Computed values

r2SCAN+rVV10 run on triclinic C15H9ClN4O (space group No. 2) finished: valence-band separation Ev1 − Ev2 = 0.07 eV
r2SCAN meta-GGA run on BaNiSc2S4 (space group Cmcm) finished: valence-band separation Ev1 − Ev2 = 0.09 eV
r2SCAN+rVV10 run on triclinic C10H9Cl2N3O5 (space group No. 2) finished: valence-band separation Ev1 − Ev2 = 0.12 eV
r2SCAN meta-GGA run on rhombohedral CeKON (space group No. 160) finished: valence-band separation Ev1 − Ev2 = 0.13 eV
r2SCAN+rVV10 run on CsSb2 (space group C2/m) finished: valence-band separation Ev1 − Ev2 = 0.65 eV
r2SCAN meta-GGA run on monoclinic intermetallic Hf2CoIrBi2 (space group No. 6) finished: valence-band separation Ev1 − Ev2 = 0.00 eV
r2SCAN+rVV10 run on hexagonal MoWTe2Se2 (space group No. 187) finished: valence-band separation Ev1 − Ev2 = 0.37 eV
r2SCAN+rVV10 run on tetragonal lanthanum silver telluride La5AgTe8 (space group No. 82) finished: valence-band separation Ev1 − Ev2 = 0.00 eV